{"compound": "orthorhombic Ag₃PSe₄", "space_group": "Pmn2₁, no. 31", "method": "r²SCAN+rVV10", "D_calc [g/cm^3]": 5.86, "ΔE vs. competing phases [meV per atom]": 15, "crystal binding energy relative to isolated atoms [eV per atom]": 3.12}